{"formula": "InBi", "sg": "No. 187", "xc": "GGA-PBEsol", "remark": "doubtful: the cells may differ in a second way, such as a distortion that only some of them made, so their differences needn't come from the stated change", "electronic DOS in a window of about ±0.4 eV centered on the Fermi energy [states/eV per atom]": 0.514}
{"formula": "keithconnite (Pd20Te7)", "case": "platinum substitutional on palladium (site 3 of 4), 1 in every 20 substituted", "xc": "BEEF-vdW", "electronic DOS in a window of about ±0.4 eV centered on the Fermi energy [states/eV per atom]": 0.448}
{"formula": "PdCu5Zn6", "sg": "No. 65", "case": "neutral copper monovacancy (site 2 of 3), cell size N_atoms = 36", "xc": "DFT-LDA", "electronic DOS in a window of about ±0.4 eV centered on the Fermi energy [states/eV per atom]": 0.287}
{"formula": "Ni3Cu4", "sg": "I4/mmm", "case": "neutral Cu vacancy (site 2 of 2), 35-atom cell", "xc": "OFR2", "electronic DOS in a window of about ±0.4 eV centered on the Fermi energy [states/eV per atom]": 0.931, "maximum site-projected spin moment [μ_B]": 0.503}